Calculated properties

Within r2SCAN+rVV10, a shorted capacitor of wurtzite Al0.67Sc0.33N (0001) between Al(111) electrodes (12 cation planes thick, ordered alloy with zigzag chains of the rarer cation, fcc Al strained to fit the film, abrupt single-domain model) (remark: not checked against measurements; an electrode reconstructed) is found to have an out-of-plane electric field Ez inside the film (negative if antiparallel to P) of 0.8 MV/cm. decomposition of adsorbed W(C2H5)Cl4 to adsorbed WCl4 and adsorbed C2H5 on the W(110) surface was studied in rev-vdW-DF2 (remark: this method puts whole depositions too far uphill), where its reaction energy with each species adsorbed separately equals -0.64 eV. an unsupported 8-cation-layer HfO2 (011) slab cleaved from the monoclinic P21/c phase (with 3 NH3 taken up on each face per 37 Å² cell) was studied in r2SCAN on r2SCAN+rVV10 geometries (remark: not checked against measurements; sensitive to the arrangement of H), where its magnitude of the vacuum potential step across the slab equals 0.11 eV. The band of the bend of SiH bonded to Ge and two Si (2 modes per cell) at the reacting site after the step Si2H6(g) → Si2H5* + H* (at the two atoms of one dimer (bare Si and bare Ge)) on Si (001) (2×1 phase, H-capped elsewhere) (2.4 nm² cell) was studied in DFT (PBEsol) (remark: not checked against measurements; the product may have lower forms), where its IR band intensity per simulation cell (electric field along the surface normal) equals 0.7 km/mol. Within ωB97M-V//ωB97X-D3(BJ), the gas-phase dissociative ionization e⁻ + ReO(NH2) → Re(NH2) + O⁺ + 2 e⁻ (remark: not checked against measurements) is found to have a 0 K thermochemical threshold energy of 20.40 eV. the Σ13 (31-40)[0001] symmetric tilt grain boundary in hcp Ti was studied in r2SCAN meta-GGA (remark: not checked against measurements; r2SCAN puts another bulk phase lower; a lower structure may exist; the work of separation may be too high; may not be converged; the boundary is a wide layer; the boundary was relaxed in a higher electronic state), where its separation energy equals 3.64 J/m². Within LDA on r2SCAN geometries, the double Shockley stacking fault (5,1) on (0001) in SiC (P63mc) (6H polytype, Zhdanov numbers counted towards the Si face) is found to have an electron potential-energy step across the fault, towards the cation face of -0.004 eV. The reaction Zn-O + H2O → Zn-OH + H-O of one molecule with one Zn-O bond in amorphous InGaZnO4 (at one 1.97 Å bond picked for a low transition state, with the attacked Zn bonded to 4 O, and the leaving O to 2 Zn and 2 In at angles of 84°, 113° and 166° to the bond) was studied in r2SCAN on r2SCAN+rVV10 geometries (remark: barely checked against measurements; a learned potential made the glass; other bonds change too; probably about 0.2 eV too low, to judge by coupled cluster on molecules; the search is unsure in glasses with a metal; includes the molecule's move from another atom, where it may react more easily; the attacked bond doesn't fully break), where its E_act with respect to the molecule's most favorable state next to the bond equals 0.28 eV. the bond-breaking step N2H4* → NH2NH* + hydrogen adatom on rhodium (111) with a preadsorbed NH density of 4.0 nm⁻² (1.01 nm² cell) was studied in r2SCAN+rVV10//rev-vdW-DF2 (remark: the same calculation in rev-vdW-DF2 missed its lab check on clean surfaces' barriers; the slab's lower magnetic state isn't used), where its forward activation barrier from the adsorbed reactant equals 0.81 eV, its transition-state energy relative to the separately adsorbed products equals 1.11 eV and its ΔETS relative to the clean surface (gas-phase reference for both) equals 0.29 eV. Within HSE06 + Boltzmann transport with a constant relaxation time, KRh2As2 (I4/mmm) (r2SCAN structure) (remark: the same calculation in r2SCAN missed its lab check on Hall coefficients for a constant mean free path; so anisotropic that a polycrystal's value can lie far from the mean) is found to have an ordinary low-field Hall coefficient RH for B ∥ a at 295 K (negative for electrons) of -1.68 ×10⁻¹⁰ m³/C, a low-field ordinary RH (295 K, H ∥ c) of -6.02 ×10⁻¹⁰ m³/C and a direction-averaged ordinary low-field Hall coefficient RH at 295 K (negative for electrons) of -3.12 ×10⁻¹⁰ m³/C. Within scalar-relativistic r2SCAN, a neutral Cl atom interacting with a neutral Mn atom in vacuum (lowest electronic state found, classical scattering by the repulsive part of the potential, by centre-of-mass energy) (remark: not checked against measurements) is found to have a cross section for momentum transfer at an energy of 100 eV of 3.07 Å², a cross section for momentum transfer at an energy of 300 eV of 1.82 Å², a cross section for momentum transfer at an energy of 1000 eV of 0.922 Å² and a cross section for momentum transfer at an energy of 3000 eV of 0.428 Å². the reaction cyclo[CH(SiI)CHCHCHCH]* → (Cp)* + SiI* on Sc/Si-terminated ScSi(010) (axes c < a < b) was studied in r2SCAN+rVV10//rev-vdW-DF2 (remark: the same calculation in rev-vdW-DF2 missed its lab check; the path may rise further; a lower path, on which other bonds change too, may exist; the barrier may be far too high, as the path may not begin at the reactant's lowest pose; only an estimate, as no saddle converged), where its forward activation barrier from the adsorbed reactant equals 0.95 eV.